We ran HSE06 on r²SCAN geometries on an In atom (with a share of the trapped electrons; neighbours O at 2.13, 2.18, 2.24 and 2.26 Å; nearest metal In at 2.81 Å; 3.74 Å from the defect) at interstitial H (charge -1; as a hydroxyl; nearest metals Zn at 2.3 Å, In at 2.5 Å, In at 2.6 Å, In at 3.0 Å and Ga at 3.5 Å) in amorphous InGaZnO4 of low density (5.53 g/cm³) (remark: such values missed their lab check, which had only other elements; a learned potential made the glass; metals trap two of the electrons, and in HSE06 such forms are almost never as stable as charge +1; includes a lasting rearrangement of the glass; the sign means little, as η is near 1) and found that its quadrupole coupling C_Q of ¹¹⁵In is 204 MHz and its field-gradient asymmetry η is 1.

When an In atom (bonded to 5 O at 2.08 to 2.22 Å) in a-In–Ga–Zn–O with cation ratio In:Ga:Zn = 3:1:2 (melt-quench model no. 7, without defects) is calculated with HSE06 on r²SCAN geometries (remark: such values missed their lab check, which had only other elements; a learned potential made the glass), the quadrupole coupling C_Q of ¹¹⁵In is 125 MHz.